Simulation summary

Within r2SCAN, Sr$_{7}$Nb$_{6}$O$_{21}$ (space group No. 148) is found to have a n(Nb 4d) per atom summed over filled states of 2.7, a normalized first moment of the occupied Nb 4d projected density of states about E$_{F}$ of -6.40 eV, a n(O 2p) per atom summed over filled states of 5.0 and a normalized first moment of the occupied O 2p projected density of states about E$_{F}$ of -5.30 eV.

BaAu$_{2}$BiSb (space group No. 129) was studied in r2SCAN+rVV10, where its DOS(E$_{F}$) equals 0.39 per eV per atom.

V10Si6C (space group P-31m) was studied in r2SCAN, where its mean Bader charge on vanadium atoms equals 0.93 e, its mean Bader charge on silicon atoms equals -1.25 e and its mean Bader charge on carbon atoms equals -1.76 e.

TaCo$_{2}$Pd (space group No. 123) was studied in r2SCAN + spin-orbit coupling, where its MCA constant equals 0.41 MJ/m³, its MAE equals 0.067 meV per magnetic atom and its spin-only saturation magnetization μ₀M_s equals 0.20 T.